H1 N2 P1 (P2/c, #13) | r²SCAN | nearest-neighbour N–H distance: 1.02 Å | nearest-neighbour P–N distance: 1.57 Å
SrEuTcH6 (F-43m) | r²SCAN | average Bader charge of Sr: 1.48 e | average Bader charge of Eu: 1.56 e | average Bader charge of Tc: 0.31 e | average Bader charge of H: -0.56 e
C₁₂H₁₂CuN₄O₄ (C2/c, #15) | r2SCAN+rVV10 | absolute difference between majority- and minority-spin VBM energies: 0.12 eV | E_CBM(opposite spin) − E_CBM: 1.32 eV
H1 Na1 O1 (Pbcm, #57) | r²SCAN | single-crystal elastic constant C11: 62.4 GPa | single-crystal elastic constant C12: 39.6 GPa | single-crystal elastic constant C13: 20.7 GPa | single-crystal elastic constant C22: 65.6 GPa | single-crystal elastic constant C23: 22.6 GPa | single-crystal elastic constant C33: 101 GPa